First-principles data

| formula | symmetry | theory | remark | energy relative to the ordered I-42m structure [meV/atom] |
|---|---|---|---|---|
| Cu2CdSnTe4 (copper cadmium tin telluride) | I-4 | rev-vdW-DF2 | doubtful: it includes the strain energy of another functional's geometry | 1.228 |
| HfTi2Pt4Sb4 (hafnium titanium platinum antimonide) | Aem2 | HSE | - | -4.316 |